{"formula": "O vacancy in the near-interface region of SiO2 on polar-face Al0.25Ga0.75N", "case": "1.1 Å into the amorphous SiO2 from interface 2, the N face, (000-1), of Al0.25Ga0.75N against SiO2, total charge 0, reaction: Si-Si + H2O → Si-OH + H-Si", "xc": "HISS", "remark": "one path at one site in one model; the bonds that change differ from those named; an end point may not be fully relaxed; the path dips below its end; not checked against measurements", "energy of the final state with respect to the neutral site plus free H2O [eV]": -0.09}